DFT results

According to r2SCAN+D3(BJ), PdTaF6 (C2/m) has a formation energy of -2.69 eV per atom.